| Compound | Space group | System | Theory | Result |
|---|---|---|---|---|
| In2Al5PAs6 | Cm | - | HSE06@PBE | calculated energy band gap 1.70 eV |
| SnSSe | P2/m, #10 | P$_{Se}$ defect, 1 out of 8 | PBE+D3 | total spin magnetic moment of the cell 0.999 Bohr magnetons; largest atomic spin magnetic moment 0.244 Bohr magnetons |